CoSc<sub>2</sub>Mg [P4/mmm], (110)-oriented surface, thickness t = 8.8 Å
functional: HSE
remark: doubtful: it includes the strain energy of another functional's geometry
surface energy: 1.38 J/m2

Sn<sub>3</sub>CuAu<sub>2</sub> [C2/m], (100)-oriented surface, thickness t = 6.5 Å
functional: r2SCAN+SOC
remark: doubtful: it includes the strain energy of another functional's geometry
surface energy: 0.87 J/m2

NiZr<sub>4</sub>S<sub>8</sub> [C2/m], (100)-oriented surface, thickness t = 8.4 Å
functional: r²SCAN
surface energy: 1.40 J/m2

Cd5S3Te2 [R3m], (11-20) surface, 8.6 Å film
functional: PET-MAD-S 1.6 (machine-learned potential)
surface energy: 0.28 J/m2

InCuS<sub>2</sub> [Pnma], (100)-oriented surface, thickness t = 19.2 Å
functional: r²SCAN
surface energy: 0.38 J/m2

AlZn<sub>2</sub>AgLa<sub>4</sub> [R-3m], (10-10)-oriented surface, thickness t = 6.1 Å
functional: HSE
remark: doubtful: it includes the strain energy of another functional's geometry
surface energy: 0.94 J/m2

NiCu3 [I4/mmm], (100) surface, 7.1 Å film
functional: PET-OMat-S (machine-learned potential)
surface energy: 1.82 J/m2

ordered In<sub>0.6</sub>Al<sub>0.4</sub>P<sub>0.6</sub>As<sub>0.4</sub> [Imm2], (100)-oriented surface, thickness t = 6.1 Å
functional: GGA-PBEsol
surface energy: 0.76 J/m2

GaAuMg<sub>2</sub>Se<sub>4</sub> [I-42m], (100)-oriented surface, thickness t = 8.9 Å
functional: HSE
surface energy: 0.58 J/m2

Cd2HgS2Te [Imm2], (010) surface, 12.9 Å film
functional: HSE
surface energy: 0.38 J/m2

InLi<sub>2</sub>SbSe<sub>4</sub> [I-4m2], (100)-oriented surface, thickness t = 11.1 Å
functional: GGA-PBEsol
surface energy: 0.21 J/m2

Ni<sub>3</sub>PtCo<sub>3</sub> [P6<sub>3</sub>/m], (0001)-oriented surface, thickness t = 8.2 Å
functional: r2SCAN+rVV10
remark: doubtful: it includes the strain energy of another functional's geometry
surface energy: 2.38 J/m2

Ag<sub>4</sub>TeO<sub>5</sub> [I4/m], (001)-oriented surface, thickness t = 7.8 Å
functional: rev-vdW-DF2
remark: doubtful: it includes the strain energy of another functional's geometry
surface energy: 0.73 J/m2

fluorite-type Sn<sub>2</sub>Pt [Fm-3m], (110)-oriented surface, thickness t = 6.8 Å
functional: HSE
remark: doubtful: it includes the strain energy of another functional's geometry
surface energy: 0.76 J/m2

InY<sub>8</sub>Se<sub>4</sub> [I4/m], (101)-oriented surface, thickness t = 7.5 Å
functional: HISS
remark: doubtful: it includes the strain energy of another functional's geometry
surface energy: 1.04 J/m2

Al<sub>6</sub>NiRh<sub>3</sub> [P3m1], (11-20)-oriented surface, thickness t = 8.2 Å
functional: WC
remark: doubtful: it includes the strain energy of another functional's geometry
surface energy: 1.84 J/m2

NiLaCa<sub>2</sub> [P4mm], (110)-oriented surface, thickness t = 10.0 Å
functional: GGA-PBEsol
surface energy: 0.64 J/m2

Ag<sub>3</sub>MgCa<sub>2</sub> [P-3m1], (10-10)-oriented surface, thickness t = 13.0 Å
functional: r2SCAN+rVV10
surface energy: 0.92 J/m2

Sc<sub>2</sub>GeTe [R3m], (11-20)-oriented surface, thickness t = 5.9 Å
functional: PET-OMAD-S (machine-learned potential)
surface energy: 1.21 J/m2

Ti6Ga2As [P-62m], (10-10) surface, 18.1 Å film
functional: rMS-RPBEl
remark: doubtful: it includes the strain energy of another functional's geometry
surface energy: 2.17 J/m2

Pt5Au [P4/mmm], (110) surface, 3.9 Å film
functional: PET-OMAD-S (machine-learned potential)
surface energy: 1.97 J/m2

V<sub>3</sub>Sc<sub>2</sub>O<sub>8</sub> [C2/m], (100)-oriented surface, thickness t = 14.9 Å
functional: MACE-MPA-0 (machine-learned potential)
surface energy: 1.17 J/m2

MnCr<sub>2</sub>V [F-43m], (110)-oriented surface, thickness t = 6.0 Å
functional: r²SCAN
remark: doubtful: the run may have ended in a false, metastable or unconverged electronic or spin state
surface energy: 3.21 J/m2

TiVC [R3m], (11-20) surface, 6.0 Å film
functional: GGA-PBEsol
surface energy: 3.30 J/m2

InAl2NAs2 [Cm], (010) surface, 5.6 Å film
functional: GGA-PBEsol
surface energy: 0.73 J/m2

Nb<sub>2</sub>TaHf<sub>3</sub>C<sub>6</sub> [C2/m], (010)-oriented surface, thickness t = 14.4 Å
functional: r2SCAN+SOC
remark: doubtful: it includes the strain energy of another functional's geometry
surface energy: 3.48 J/m2

AuSn [Pm-3m], (110)-oriented surface, thickness t = 9.9 Å
functional: PBEsol+D3(BJ)
remark: doubtful: it includes the strain energy of another functional's geometry
surface energy: 1.13 J/m2

In<sub>5</sub>NiY<sub>3</sub> [P-62m], (10-10)-oriented surface, thickness t = 19.1 Å
functional: r²SCAN
surface energy: 1.00 J/m2

Ni<sub>2</sub>WTi<sub>3</sub> [P4/mmm], (101)-oriented surface, thickness t = 11.7 Å
functional: r2SCAN+rVV10
surface energy: 2.93 J/m2

TaO<sub>2</sub> [P2<sub>1</sub>/c], (001)-oriented surface, thickness t = 5.1 Å
functional: r²SCAN
surface energy: 1.09 J/m2

Zn<sub>2</sub>MgS<sub>3</sub> [Cmc2<sub>1</sub>], (100)-oriented surface, thickness t = 17.4 Å
functional: LAK
remark: doubtful: it includes the strain energy of another functional's geometry
surface energy: 0.53 J/m2

CuAlSTe [Cc], (010) surface, 11.9 Å film
functional: r²SCAN
surface energy: 0.42 J/m2